Computed values

At the r2SCAN+rVV10 level, K2ThCl6 (potassium thorium chloride) in #14 shows a mean Bader charge (K) of 0.87 e, a mean Bader charge (Th) of 2.60 e and a mean Bader charge (Cl) of -0.72 e.
According to r2SCAN+U, CaYFe2O6 (calcium yttrium iron oxide) in #31 has a mean Bader charge (Ca) of 1.60 e, a mean Bader charge (Y) of 2.25 e, a mean Bader charge (Fe) of 1.92 e and a mean Bader charge (O) of -1.28 e.
At the r²SCAN level, intermetallic Ni2Pd9Bi in #123 shows a mean Bader charge (Ni) of 0.36 e, a mean Bader charge (Pd) of -0.16 e and a mean Bader charge (Bi) of 0.70 e.
At the r²SCAN level, LaAu2AlSn in P4/nmm shows a mean Bader charge (La) of 1.58 e, a mean Bader charge (Au) of -1.71 e, a mean Bader charge (Al) of 1.65 e and a mean Bader charge (Sn) of 0.20 e.
At the r²SCAN level, K3Tb2DyO6 (potassium terbium dysprosium oxide) in #12 shows a mean Bader charge (K) of 0.81 e, a mean Bader charge (Tb) of 2.11 e, a mean Bader charge (Dy) of 2.11 e and a mean Bader charge (O) of -1.46 e.
According to r²SCAN, CuAg4In in P4/mmm has a mean Bader charge (Cu) of 0.13 e, a mean Bader charge (Ag) of -0.09 e and a mean Bader charge (In) of 0.22 e.
According to r²SCAN, intermetallic TaRhCu in #44 has a mean Bader charge (Ta) of 1.23 e, a mean Bader charge (Rh) of -0.93 e and a mean Bader charge (Cu) of -0.30 e.
According to r²SCAN, Sc3Co4P4 (scandium cobalt phosphide) in #71 has a mean Bader charge (Sc) of 1.57 e, a mean Bader charge (Co) of -0.07 e and a mean Bader charge (P) of -1.11 e.
At the r²SCAN level, BaGdO3 (barium gadolinium oxide) in #74 shows a mean Bader charge (Ba) of 1.58 e, a mean Bader charge (Gd) of 2.14 e and a mean Bader charge (O) of -1.24 e.
According to r²SCAN, Sc2Ru5ZnB2 (scandium ruthenium zinc boride) in #127 has a mean Bader charge (Sc) of 1.59 e, a mean Bader charge (Ru) of -0.52 e, a mean Bader charge (Zn) of 0.08 e and a mean Bader charge (B) of -0.33 e.
According to r2SCAN+rVV10, (CH6N3)(BF4) in R3m has a mean Bader charge (C) of 1.87 e, a mean Bader charge (H) of 0.50 e, a mean Bader charge (B) of 2.52 e, a mean Bader charge (N) of -1.31 e and a mean Bader charge (F) of -0.86 e.
According to r²SCAN, intermetallic Ca2YCu2 in #127 has a mean Bader charge (Ca) of 1.27 e, a mean Bader charge (Y) of 0.61 e and a mean Bader charge (Cu) of -1.58 e.